Simulation summary

Formula; Space group; Method; Single-crystal elastic constant C44 [GPa]; Single-crystal elastic constant C55 [GPa]; Single-crystal elastic constant C66 [GPa]; Single-crystal elastic constant C15 [GPa]; Single-crystal elastic constant C25 [GPa]; Single-crystal elastic constant C35 [GPa]
monoclinic scandium gallium aluminum sulfide (ScGa₂AlS₆); C2/c, no. 15; r2SCAN; 51.6; 43.9; 29.7; 2.2; 10.0; -14.4